Computed values

Crystal & Space group & Case & Functional & Result & expt. \\
\hline
dhcp Al & - & - & MACE-MPA-0 (machine-learned potential) & G$_{VRH}$ 24.97 GPa; VRH Young's modulus 67.85 GPa; stiffness matrix element C11 119.8 GPa; stiffness matrix element C12 65.59 GPa; stiffness matrix element C13 58.34 GPa; stiffness matrix element C33 117.6 GPa & Al (Fm-3m): shear modulus = 26 GPa (bulk), Young's modulus = 69 GPa (wire) \\
GeSi$_{5}$ & Imm2, no. 44 & - & GFN1-xTB (tight binding) & G$_{VRH}$ 44.03 GPa; VRH Young's modulus 112.0 GPa & - \\
Sn3S2Se & P-3m1 & on the lattice of Pb3S2Se & GGA-PBEsol & G$_{VRH}$ 28.53 GPa; VRH Young's modulus 69.71 GPa; stiffness matrix element C11 77.76 GPa; stiffness matrix element C12 20.19 GPa; stiffness matrix element C13 27.89 GPa; stiffness matrix element C33 68.34 GPa & - \\
ordered ZnS$_{0.8}$Te$_{0.2}$ & I$\bar{4}$m2, no. 119 & - & PET-OMat-S (machine-learned potential) & G$_{VRH}$ 29.22 GPa; VRH Young's modulus 75.72 GPa; stiffness matrix element C11 111.0 GPa; stiffness matrix element C12 25.77 GPa; stiffness matrix element C13 49.49 GPa; stiffness matrix element C33 84.70 GPa & - \\